Computed values

C6NbTa2Ti3 [P2/m] was studied in DFT-PBE (remark: doubtful: it includes the strain energy of another functional's geometry), where its energy of mixing from TiTaC2 and TiNbC2 in the P2/m structure equals -1.192 meV/atom.